First-principles data

crystal & case & theory & d$_{min}$(Rh-N), central atom to ligand [Å] & longest Rh–N coordination distance at the Rh center [Å] & Rh-C bond distance, center to ligand [Å] & intrinsic atomic orbital (IAO) charge of the central Rh atom [e] & Bader charge of the central Rh atom [e] \\
\hline
gaseous Rh(iPr-amd)(CO)2 & iPr-amd: N,N'-diisopropylacetamidinato & PBE0-D3(BJ) & 2.068 & 2.072 & 1.844 & 0.45 & 0.65 \\